GGA-PBEsol gives tetragonal Al2 Ge1 Mg1 N4 (#121) (remark: doubtful) a m$_h$* (harmonic average over directions) of 0.705 m_0.
r²SCAN+D3(BJ)-ATM predicts that rhombohedral C4 Cu1 Ga1 N1 P3 (#160) (remark: doubtful) has a m$_h$* (harmonic average over directions) of 2.028 m_0.
MGGAC predicts that MgSc2HfO6 (R3) (remark: doubtful) has a m$_h$* (harmonic average over directions) of 5.204 m_0.
rVV10 gives monoclinic As1 Br1 S1 (#11) a m$_h$* (harmonic average over directions) of 1.388 m_0, a VRH shear modulus G of 7.91 GPa, a Hill Young's modulus E$_H$ of 21.40 GPa and a Poisson's ratio (Voigt–Reuss–Hill average) of 0.353.
r²SCAN gives Pb3SnO6 (R-3) a m$_h$* (harmonic average over directions) of 1.359 m_0.
GGA-PBEsol gives cubic H6 Ir1 Rb1 Sr1 (#216) (remark: doubtful) a m$_h$* (harmonic average over directions) of 8.353 m_0.
PBEsol+D3 predicts that Hg2Mg4S3Se3 (P3m1) has a m$_h$* (harmonic average over directions) of 0.301 m_0.
MVS predicts that YPbO2Cl (I4mm) has a m$_h$* (harmonic average over directions) of 2.771 m_0.
HSE predicts that orthorhombic Mg5 S3 Se1 Te1 (#44) (remark: doubtful) has a m$_h$* (harmonic average over directions) of 0.620 m_0.
SCAN+rVV10 gives monoclinic As3 Ba2 Ca2 Li4 Sb1 (#8) a m$_h$* (harmonic average over directions) of 0.218 m_0.
OFR2 gives orthorhombic As5 Ga1 Sc4 (#44) a m$_h$* (harmonic average over directions) of 1.188 m_0.
r²SCAN+rVV10 predicts that CaY2GeO6 (R-3) has a m$_h$* (harmonic average over directions) of 1.618 m_0.